We ran MS-PBEl on ScCuF6 (space group R-3m) (remark: doubtful: it includes the strain energy of another functional's geometry) and found that its formation energy is -2.19 eV per atom.
When Hg3ZnS4 (space group Amm2) (chemically ordered, Ima2) is calculated with r2SCAN, the formation energy is -0.37 eV per atom.
We ran r2SCAN on Co3Ga2 (space group P4/mmm) (remark: doubtful) and found that its formation energy is -0.17 eV per atom.
When Cu2PbSeS2 (space group Cc) is calculated with PBEsol, the formation energy is -0.23 eV per atom.
When Zr5In2N3 (space group R-3m) is calculated with r2SCAN, the formation energy is -1.39 eV per atom.
We ran r2SCAN on YCoIn (space group C2/m) and found that its formation energy is -0.28 eV per atom.
When Cs2LiScCl6 (space group Fm-3m) is calculated with SevenNet-l3i5 (machine-learned potential), the formation energy is -2.10 eV per atom.
When Y3Sc3Ta2O14 (space group C2) is calculated with PBEsol, the formation energy is -3.44 eV per atom.
When MnFeCoNi (space group R3m) is calculated with optPBE-vdW (remark: doubtful: it includes the strain energy of another functional's geometry), the formation energy is 0.08 eV per atom.
We ran rVV10 on C26H8I2F14N2O4 (space group P-1) and found that its formation energy is -0.71 eV per atom.
When Ca2CdPBi (space group Cmc21) is calculated with PBEsol, the formation energy is -0.79 eV per atom.
We ran LDA on W3ZrS8 (space group P-6m2) and found that its formation energy is -1.17 eV per atom.